Calculated properties

* rhombohedral FeMn3Hf2 in R-3m, no. 166, +2% uniaxial strain along [0001], other dimensions held: OFR2 N(E) within ~0.2 eV of EF 0.799 states/eV per atom, spin polarization ratio near the Fermi energy 23.17 %, largest on-site spin moment 1.774 μ_B
* tetragonal V2NbZrGe2 in P4mm, no. 99: HSE06 hybrid DFT N(E) within ~0.2 eV of EF 0.291 states/eV per atom
* monoclinic Ga4In2AuAgLa2 in C2, no. 5: r2SCAN meta-GGA N(E) within ~0.2 eV of EF 0.289 states/eV per atom
* trigonal TaHf3P4 in P3m1, no. 156: r2SCAN meta-GGA N(E) within ~0.2 eV of EF 0.316 states/eV per atom
* tetragonal Au2TaMg in P4/mmm, no. 123: DFT-LDA N(E) within ~0.2 eV of EF 0.590 states/eV per atom, avg. Fermi velocity vF 6.377 10⁵ m/s
* bcc Nb, +2% biaxial strain in the (001) plane, other dimensions held: vdW-DF-cx N(E) within ~0.2 eV of EF 1.602 states/eV per atom, avg. Fermi velocity vF 5.346 10⁵ m/s, elastic strain energy 18.34 meV per atom, ⟨σ∥⟩ (tension positive) 7.380 GPa
* tetragonal SnV2 in I4/mmm, no. 139, at 3 GPa: r2SCAN meta-GGA N(E) within ~0.2 eV of EF 0.630 states/eV per atom, avg. Fermi velocity vF 3.399 10⁵ m/s
* cubic InRhLi2 in F-43m, no. 216, on the lattice of Li2AgIn: HSE06 hybrid DFT N(E) within ~0.2 eV of EF 0.342 states/eV per atom, avg. Fermi velocity vF 8.103 10⁵ m/s